Compound & Space group & Method & Result \\
\hline
rhombohedral Au$_4$Zn$_3$ & No. 148 & r2SCAN & ħω_p 7.55 eV; rms Fermi velocity ⟨v_F²⟩^(1/2) 11.9 ×10⁵ m/s; bulk resistivity × electron mean free path 10.6 ×10⁻¹⁶ Ω m²; minimum plasma frequency 7.26 eV; maximum plasma frequency 7.69 eV; ρλ along the most favorable axis 10.3 ×10⁻¹⁶ Ω m² \\
monoclinic C$_{12}$H$_{18}$BaN$_8$O$_{10}$ & No. 5 & r²SCAN+rVV10 & energy above the convex hull 292 meV atom⁻¹; E$_{coh}$ per atom 4.66 eV/atom; calculated density 2.09 g cm⁻³ \\
triclinic C$_{23}$H$_{16}$S & No. 2 & r²SCAN+rVV10 & atomic volume 9.7 Å3/atom \\
monoclinic La$_2$PdAg & No. 11 & r2SCAN & maximum ρλ over the transport axes 21.1 ×10⁻¹⁶ Ω m² \\
orthorhombic BaYAg$_{10}$ & No. 47 & r2SCAN & unscreened free-carrier plasma energy ħω_p 4.63 eV; lowest unscreened intraband plasma energy over electric-field directions 3.46 eV; energy of the lowest-lying plasmon 7.53 eV; −ε$_1$/ε$_2$ at 633 nm 1.5; solar absorptance of an opaque sample 27 %; fraction of daylight transmitted by a 10-nm-thick film 49 % \\
monoclinic La$_2$PdSi$_2$ & No. 12 & r2SCAN & single-crystal elastic constant C46 -11.0 GPa \\
trigonal Mg$_2$Al$_2$Po$_5$ & No. 164 & r²SCAN+rVV10 & density of states effective mass for electrons 0.064 mₑ; effective DOS N$_c$ (T = 300 K) 4e+17 per cm³; gap to the next-higher conduction band 0.83 eV; hole effective mass 0.91 mₑ; density of states effective mass of holes 4.1 mₑ; hole effective density of states (Nv) at 300 K 2.1e+20 per cm³ \\
rhombohedral Y$_2$Mg$_3$Cu & No. 166 & r2SCAN & Y 4d PDOS at E$_F$ (states/eV/Y atom) 1.15; Cu 3d PDOS at E$_F$ (states/eV/Cu atom) 0.069 \\
monoclinic La$_4$RhBr$_5$ & No. 12 & r²SCAN+rVV10 & magnetic moment per atom 0.00 μ_B/atom \\
rhombohedral PdCrTe$_3$ & No. 148 & r2SCAN & atomic volume 24.9 Å3/atom \\
Ca4In3Ga & P4/mmm & r2SCAN & perceptual lightness L* 82; a* 9; colour coordinate b* 5; CIELAB chroma C* 10 \\
orthorhombic K$_2$PuF$_6$ & No. 71 & r2SCAN & hole effective density of states (Nv) at 300 K 9e+20 per cm³; spacing between the uppermost valence band and the next one of like spin 0.29 eV; E$_{VBM}$ − E$_{VBM}$(opposite spin) 2.04 eV \\
triclinic AgNpH$_2$Cl$_8$ & No. 2 & r²SCAN+rVV10 & energy above the convex hull 17 meV atom⁻¹; E$_{coh}$ per atom 3.19 eV/atom; calculated density 3.62 g cm⁻³; ΔE$_f$ with SOC -1.258 eV/atom \\
MgAg3Ga7 & P3m1 & r2SCAN & interband contribution to ε$_2$ at 0.5 eV 248; interband contribution to ε$_2$ at 0.75 eV 127; interband contribution to ε$_2$ at 1 eV 63; interband contribution to ε$_2$ at 1.25 eV 41; interband contribution to ε$_2$ at 1.5 eV 32; interband contribution to ε$_2$ at 2 eV 23 \\
Rb3AcNp2S6 & C2/m & r²SCAN+rVV10 & magnetic moment per atom 0.67 μ_B/atom \\
orthorhombic Zr$_2$Au$_3$Al & No. 69 & r2SCAN & shortest Au–Al bond length 2.57 Å; minimum Zr–Zr interatomic distance 2.89 Å \\